r²SCAN+rVV10 run on rhombohedral ZnIn22SnO32 (R3m, #160), (0001)-oriented surface finished: surface energy σ = 0.59 J/m²
r²SCAN+rVV10 with the gap of HSE06, with independent particles run on cubic Cd3ZnTe4 (P-43m, #215) finished: film extinction coefficient at 365 nm = 0.95, index of refraction of the film at 365 nm = 3.47
r²SCAN+rVV10 run on tetragonal CsRbCdSnTe4 (P-42c, #112) finished: volume per atom = 37.3 Å³/atom
r²SCAN+rVV10 run on orthorhombic Cs2InSb2 (Pnma, #62) finished: mass density = 4.69 g/cc, E_compound − E_competing phases = 6 meV/atom, atomisation energy per atom = 2.53 eV atom⁻¹
strained cells' levels (r²SCAN, without spin-orbit coupling) run on monoclinic Cu2GeS3 (Cc) finished: CBM deformation potential E_def = 6.3 eV
r²SCANh run on orthorhombic BeZnP4 (C222_1, #20) finished: volume per atom = 18.0 Å³/atom
r2SCAN run on orthorhombic Sr2LaO3 (Immm, #71), (031)-oriented surface finished: surface energy σ = 0.67 J/m²
r²SCAN+rVV10 run on tetragonal BaTiO3 (P4mm) finished: computed electronic band gap = 2.23 eV; vs expt.: band gap 3.2 eV (undoped)
r2SCAN run on orthorhombic Sc2WB6 (Pbam, #55), (311)-oriented surface finished: surface energy σ = 2.50 J/m²
r2SCAN run on LiMnSe2 (P-3m1) finished: shear elastic modulus = 12 GPa, Young modulus = 34 GPa
r2SCAN run on orthorhombic LaLuSc2O6 (Pmc2_1, #26) finished: mass density = 6.58 g/cc, E_compound − E_competing phases = 41 meV/atom, atomisation energy per atom = 7.14 eV atom⁻¹
HSE06 run on SrLaZrTaO4N2 (P21) finished: static relative permittivity = 57.6
r²SCAN+rVV10 run on rhombohedral Pb3SnGe4Te8 (R3m, #160), (01-12)-oriented surface finished: surface energy σ = 0.36 J/m²
PBEsol run on Au3Cd2In (P-3m1) finished: volume per atom = 18.6 Å³/atom
r2SCAN run on monoclinic Mg4HfS6 (C2/m, #12) finished: shear elastic modulus = 46 GPa, Young modulus = 113 GPa
r2SCAN run on cubic Ti4OsIr6Al4 (P-43m, #215) finished: heat of formation = -0.97 eV atom⁻¹
r2SCAN run on AgCu2TaSe4 (P-42m) finished: mass density = 6.09 g/cc, E_compound − E_competing phases = -7 meV/atom, atomisation energy per atom = 4.16 eV atom⁻¹
r2SCAN run on tetragonal Li3Be3As2P (P4/nmm, #129) finished: volume per atom = 14.0 Å³/atom
r2SCAN run on rhombohedral Zn3Al (R-3m, #166) finished: heat of formation = 0.02 eV atom⁻¹
an optimally tuned hybrid with spin-orbit coupling run on A-type lanthanum oxide finished: computed electronic band gap = 5.78 eV; vs expt.: band gap 6.0 eV
r2SCAN run on monoclinic ZrSn3O8 (P2, #3) finished: electronic dielectric permittivity εel (r2SCAN meta-GGA) = 4.30
Boltzmann equation in PET-MAD, on a structure that the potential relaxed and DFT didn't run on orthorhombic Mg3SnGeAs4Se (Imm2, #44), temperature: 300 finished: wave-like tunneling fraction of κL at room temperature from the Boltzmann transport equation with a machine learning potential = 0.65 %, 4ph share of the total scattering rate of heat-carrying phonons at room temperature (phonon BTE with an ML potential) = 11.0 %, phonon mean-free-path at a normalised accumulated thermal conductivity of 0.5 at room temperature (Peierls–Boltzmann equation, ML interatomic potential) = 85.7 nm, lattice contribution to the a-axis thermal conductivity at room temperature (MLFF + BTE) = 16.42 W/m-K, MLIP-BTE κl ∥ b at room temperature = 16.78 W/m-K, phonon thermal conductivity along the c axis at room temperature from the BTE with an ML potential = 8.18 W/m-K
r²SCAN, for the best-conducting or the mean polarisation run on LiGe (P4/mmm) finished: ħω_p of the lowest plasmon (most conductive polarisation or polarisation average) = 15.24 eV
r²SCAN, from the Fermi surface run on AlB2-type TaB2 (P6/mmm) finished: ⟨ωp⟩ = 9.45 eV
HSE06 run on tetragonal Cs3RbPb2Si2 (P-42c, #112) finished: magnetic moment per atom = 0.00 μB per atom
r2SCAN run on hexagonal W3Re4Ir (P-6m2, #187) finished: heat of formation = 0.09 eV atom⁻¹
r²SCAN+rVV10 run on orthorhombic Li2CaB3 (Cmcm, #63), (010)-oriented surface finished: work function φ = 2.76 eV
r²SCAN+rVV10 run on monoclinic Cd2Sn2Sb3P (C2, #5) finished: magnetic moment per atom = 0.00 μB per atom
phonons at Γ and the response to a field (r²SCAN+rVV10) run on BaCu2SiTe4 (Cc), temperature: 600, bands: hse06, carriers: holes, doping: 19 finished: relative permittivity εr (static, AMSET input) = 11.7, effective phonon energy for polar optical scattering = 16 meV
r2SCAN run on tetragonal SrNiC2 (P4_1, #76) finished: mass density = 5.11 g/cc, E_compound − E_competing phases = -56 meV/atom, atomisation energy per atom = 5.62 eV atom⁻¹
r2SCAN run on Na2InIrS4 (P2/c) finished: mass density = 5.14 g/cc, E_compound − E_competing phases = 4 meV/atom, atomisation energy per atom = 3.92 eV atom⁻¹
LDA run on orthorhombic Sc4TiO8 (Amm2, #38) finished: mass density = 3.70 g/cc, E_compound − E_competing phases = 29 meV/atom